Computed values

- MoCuAl10 (space group P-1): DFT-LDA average DOS within approximately ±0.4 eV of the Fermi level 0.491 states/eV per atom
- tetragonal Sr2PdAg (space group P4/mmm, No. 123), Mg substituting for Sr, site fraction 1/16: DFT (PBEsol) average DOS within approximately ±0.4 eV of the Fermi level 0.458 states/eV per atom
- monoclinic BaSnZnSb2 (space group Cc, No. 9), S substituting for Sb (8-fold site), site fraction 1/12: HISS (remark: doubtful) average DOS within approximately ±0.4 eV of the Fermi level 0.143 states/eV per atom
- Fe4NiGa2 (space group R-3m): DFT (PBEsol) average DOS within approximately ±0.4 eV of the Fermi level 0.555 states/eV per atom, spin polarization around the Fermi energy 4.16 %, highest spin magnetic moment among all atomic sites 2.209 Bohr magnetons
- Fe3Co7Pd2 (space group Pmmm), neutral H interstitial, 36-atom cell: r2SCAN+rVV10 average DOS within approximately ±0.4 eV of the Fermi level 0.718 states/eV per atom, spin polarization around the Fermi energy -63.99 %, cell spin magnetic moment 65.97 Bohr magnetons, highest spin magnetic moment among all atomic sites 3.091 Bohr magnetons
- orthorhombic SrPtAl3 (space group Fmm2, No. 42): BLYP average DOS within approximately ±0.4 eV of the Fermi level 0.483 states/eV per atom
- monoclinic HfMo2CrN4 (space group Pm, No. 6), neutral N monovacancy (site 4 of 8), 32-site supercell: BEEF-vdW average DOS within approximately ±0.4 eV of the Fermi level 0.398 states/eV per atom, spin polarization around the Fermi energy -0.14 %, cell spin magnetic moment 0.148 Bohr magnetons, highest spin magnetic moment among all atomic sites 2.294 Bohr magnetons
- cubic Ti5Rh3 (space group Im-3m, No. 229), Cu substituting for Rh, site fraction 1/12: optB88-vdW average DOS within approximately ±0.4 eV of the Fermi level 1.103 states/eV per atom
- Ti3Bi (space group C2/c), Zr substituting for Ti (10-fold site), 1 in 24: DFT (r2SCAN) average DOS within approximately ±0.4 eV of the Fermi level 0.985 states/eV per atom
- monoclinic HfAg4Au4 (space group Cm, No. 8): DFT-LDA average DOS within approximately ±0.4 eV of the Fermi level 0.477 states/eV per atom
- rock-salt gallium monotelluride, Co substituting for Ga, site fraction 1/16: hybrid DFT (HSE06) average DOS within approximately ±0.4 eV of the Fermi level 0.332 states/eV per atom
- monoclinic KRbNbBr2I4 (space group C2, No. 5): DFT (r2SCAN) average DOS within approximately ±0.4 eV of the Fermi level 0.751 states/eV per atom, Rb2NbBr2I4–K2NbBr2I4 mixing energy (C2/m endmembers as reference) 0.897 meV per atom
- cubic ScCoNiGa (space group F-43m, No. 216): DFT (r2SCAN) average DOS within approximately ±0.4 eV of the Fermi level 0.337 states/eV per atom, spin polarization around the Fermi energy 48.89 %, highest spin magnetic moment among all atomic sites 1.221 Bohr magnetons
- tetragonal Pd20AgAu3 (space group I4/mmm, No. 139): hybrid DFT (HSE06) average DOS within approximately ±0.4 eV of the Fermi level 0.966 states/eV per atom
- monoclinic Pd3Ag2Sn (space group P2/m, No. 10): DFT (r2SCAN) average DOS within approximately ±0.4 eV of the Fermi level 0.313 states/eV per atom
- orthorhombic Nb4Co3Rh (space group Fmm2, No. 42): hybrid DFT (HSE06) average DOS within approximately ±0.4 eV of the Fermi level 0.711 states/eV per atom
- CrRuPt4 (space group Amm2): DFT (PBEsol) average DOS within approximately ±0.4 eV of the Fermi level 1.206 states/eV per atom, spin polarization around the Fermi energy 31.21 %, highest spin magnetic moment among all atomic sites 1.702 Bohr magnetons, CrRu5–CrPt5 mixing energy (P-62m endmembers as reference) -3.822 meV per atom
- monoclinic Au7Ag5 (space group C2/m, No. 12): DFT-LDA (remark: doubtful) average DOS within approximately ±0.4 eV of the Fermi level 0.250 states/eV per atom
- rhombohedral Au3InSnBi (space group R3, No. 146), neutral Sn monovacancy, 24-site supercell: hybrid DFT (HSE06) average DOS within approximately ±0.4 eV of the Fermi level 0.337 states/eV per atom
- CoCuSnBi (space group P3m1), neutral Bi interstitial, 36-atom cell: DFT-LDA average DOS within approximately ±0.4 eV of the Fermi level 0.636 states/eV per atom
- tetragonal V3Sn (space group P4/mmm, No. 123), In substituting for Sn, site fraction 1/8: DFT (r2SCAN) average DOS within approximately ±0.4 eV of the Fermi level 0.867 states/eV per atom
- hexagonal SrPd3Au2 (space group P6/mmm, No. 191): r2SCAN+rVV10 average DOS within approximately ±0.4 eV of the Fermi level 0.528 states/eV per atom
- orthorhombic YbNiC2 (space group Amm2, No. 38), neutral C monovacancy, 32-site supercell: DFT (r2SCAN) (remark: 4f moments left out) average DOS within approximately ±0.4 eV of the Fermi level 0.158 states/eV per atom, cell spin magnetic moment 0.001 Bohr magnetons, highest spin magnetic moment among all atomic sites 0.000 Bohr magnetons
- orthorhombic CrAl (space group Imma, No. 74): hybrid DFT (HSE06) average DOS within approximately ±0.4 eV of the Fermi level 0.645 states/eV per atom
- ScTi5Co6 (space group C2/m), Zr substituting for Ti (site 2 of 3), 1 in 10: DFT (PBEsol) average DOS within approximately ±0.4 eV of the Fermi level 1.033 states/eV per atom, spin polarization around the Fermi energy 7.61 %, highest spin magnetic moment among all atomic sites 0.662 Bohr magnetons
- monoclinic YPd4Zn8 (space group C2/m, No. 12): DFT (r2SCAN) average DOS within approximately ±0.4 eV of the Fermi level 0.418 states/eV per atom
- trigonal HfTaNb (space group P3m1, No. 156), Ti substituting for Nb, site fraction 1/9: MS1 average DOS within approximately ±0.4 eV of the Fermi level 1.225 states/eV per atom
- tetragonal PtAu2Zn (space group I-4m2, No. 119): BEEF-vdW average DOS within approximately ±0.4 eV of the Fermi level 0.259 states/eV per atom
- YFe6Ga6 (space group Immm), neutral Fe vacancy (site 1 of 2), 26-atom cell: HSEsol average DOS within approximately ±0.4 eV of the Fermi level 0.367 states/eV per atom, spin polarization around the Fermi energy -13.75 %, cell spin magnetic moment 28.12 Bohr magnetons, highest spin magnetic moment among all atomic sites 2.890 Bohr magnetons
- tetragonal La2Zn3GaGe4 (space group P-4m2, No. 115), neutral La monovacancy, 30-site supercell: DFT (r2SCAN) average DOS within approximately ±0.4 eV of the Fermi level 0.272 states/eV per atom
- HfNb5C4 (space group P-1), neutral C vacancy (next to 2 Hf and 4 Nb), 30-atom cell: DFT (r2SCAN) average DOS within approximately ±0.4 eV of the Fermi level 0.475 states/eV per atom
- Nb6Mo5Mn (space group Immm): hybrid DFT (HSE06) average DOS within approximately ±0.4 eV of the Fermi level 0.572 states/eV per atom